Simulation summary

crystal & system & method & remark & result \\
\hline
amorphous strontium-titanium-oxygen (20 at.% Sr, 20 at.% Ti and 60 at.% O) & W replacing Ti, site-averaged & hybrid DFT (HSE06) & this method missed its lab check; a learned potential made the glass & +2 → +1 charge transition level above the valence band top, atoms fixed in the relaxed structure of charge state +2 4.31 eV; vertical trap depth below the conduction band edge for q = +2 → +1 0.45 eV; +1 → +2 charge transition level above the valence band top, atoms fixed in the relaxed structure of charge state +1 1.99 eV; vertical trap depth below the conduction band edge for q = +1 → +2 2.81 eV; 0 → +1 charge transition level above the valence band top, atoms fixed in the relaxed structure of charge state 0 2.41 eV; vertical trap depth below the conduction band edge for q = 0 → +1 2.39 eV \\
Ta0.56Au0.35Ti0.09 glass & - & DFT (r2SCAN) & a learned potential made the glass; some cells are partly ordered & DC electrical resistivity at 300 K in the Kubo–Greenwood formalism 176 μΩ·cm \\
amorphous Ta0.31Hf0.28Ti0.21Ge0.2Ox & - & r²SCAN+rVV10 & a learned potential made the glass & isochoric specific heat capacity from harmonic phonons at 100 K 0.145 J/g·K; isochoric specific heat capacity from harmonic phonons at 150 K 0.216 J/g·K; isochoric specific heat capacity from harmonic phonons at 200 K 0.272 J/g·K; isochoric specific heat capacity from harmonic phonons at 250 K 0.315 J/g·K; isochoric specific heat capacity from harmonic phonons at 300 K 0.348 J/g·K; isochoric specific heat capacity from harmonic phonons at 400 K 0.391 J/g·K \\
amorphous ZrGeHfOx (Zr:Ge:Hf = 44:37:19) & - & r²SCAN+rVV10 & a learned potential made the glass & material density 5.72 g/cc \\